Within rev-vdW-DF2//r2SCAN+rVV10, the reaction Zn* + 2 F* + Hhfac(g) → Zn vacancy + ZnF(hfac)(g) + HF(g) at a top Zn atom (originally bonded to 5 F) on ZnF2(101) (1.32 nm² cell) (remark: r2SCAN+rVV10 missed its lab check on which materials etch) is found to have an energy of the overall reaction per atom removed of 2.64 eV. Within r2SCAN+rVV10, the reaction Sn* + 4 F* + HBr(g) → Sn vacancy + SnF3Br(g) + HF(g) at a top Sn atom (originally bonded to 5 O and 1 F) on fluorinated rutile SnO2(110), with 9.3 F per nm² (1.29 nm² cell) (remark: this method missed its lab check on which materials etch; sensitive to the slab's thickness) is found to have an energy of the overall reaction per atom removed of 5.34 eV. Within HSE06-D3(BJ)//r2SCAN+rVV10, the etch reaction NiO(s) + 2 HCl(g) + 2 pyridine(g) → NiCl2(py)2(g) + H2O(g) (py = pyridine) of periodic bulk crystal of NiO (Fm-3m) (remark: only r2SCAN+rVV10 has a lab check's verdict; a structure isn't fully relaxed; another spin state is close in energy) is found to have an energy of the overall reaction per atom removed of -1.71 eV. The etch reaction LaCl3(s) + 3 C2H6(g) → La(C2H5)3(g) + 3 HCl(g) of bulk LaCl3 (P63/m) was studied in ωB97M-V//r2SCAN+rVV10 (remark: only r2SCAN+rVV10 has a lab check's verdict), where its energy of the overall reaction per atom removed equals 12.02 eV.